compound  space group  case  functional  remark  static dielectric constant
ZrSiC2  P3m1  +2% uniaxial strain along [1-100]  GGA-PBE  doubtful  22